Calculated properties

When BaScCuTe₃ (110) in P2₁/m, No. 11 (d_slab = 7.6 Å) is calculated with AM05, the electron affinity is 2.91 eV.
We ran HLE16 on the (11-20) surface of InAlAsSb in P3m1 (4.3 Å film) and found that its electron affinity is 4.20 eV.
We ran HSE12s on a sheet of PdSnS₄ in P2/m, No. 10 (2-layer) (remark: doubtful: this k-mesh is coarse for a metal) and found that its electron affinity is 5.36 eV.
We ran DFT (r2SCAN) on CsZnBr₃ (001) in C2/m, No. 12 (d_slab = 17.4 Å) and found that its electron affinity is 2.01 eV.
We ran DFT (r2SCAN) on ScSe₂ (001) in C2/m, No. 12 (d_slab = 20.9 Å) and found that its electron affinity is 4.50 eV.
When YScCS (112̄0) in P6₃mc, No. 186 (d_slab = 8.9 Å) is calculated with DFT (r2SCAN), the electron affinity is 3.30 eV.
When Ag₃AsS₄ (100) in I4̄2m, No. 121 (d_slab = 14.1 Å) is calculated with hybrid DFT (HSE06), the electron affinity is 4.67 eV.
When CaTiN₂ (100) in Pmmn, No. 59 (d_slab = 3.6 Å) is calculated with DFT (PBEsol), the electron affinity is 1.61 eV.
We ran WC on the (0001) surface of Mg3BN3 in P63/m (6.7 Å film) and found that its electron affinity is 2.88 eV.
When GaAl₄N₅ (100) in I4̄, No. 82 (d_slab = 13.9 Å) is calculated with rev-vdW-DF2, the electron affinity is 5.05 eV.
When Hg₃ZnS₄ (010) in Cm, No. 8 (d_slab = 4.0 Å) is calculated with DFT (PBEsol), the electron affinity is 4.18 eV.
We ran DFT (PBEsol) on the (110) surface of Cd3HgS4 in Pmn21 (10.8 Å film) and found that its electron affinity is 4.53 eV.
When the (010) surface of Sn2Se3 in Pnma (6.0 Å film) is calculated with HSE03 (remark: doubtful: the cells may differ in a second way, such as a distortion that only some of them made, so their differences needn't come from the stated change), the electron affinity is 4.25 eV.
When CdGeO₃ (001) in C2/c, No. 15 (d_slab = 7.9 Å) is calculated with DFT (PBEsol), the electron affinity is 5.57 eV.
When a sheet of VSn3SSe7 in Pm (2 layers) is calculated with HSE06+D3(BJ) (remark: doubtful: this k-mesh is coarse for a metal), the electron affinity is 5.90 eV.
When CsTl₂NbTe₄ (001) in I4̄2m, No. 121 (d_slab = 9.0 Å) is calculated with DFT (LDA), the electron affinity is 3.78 eV.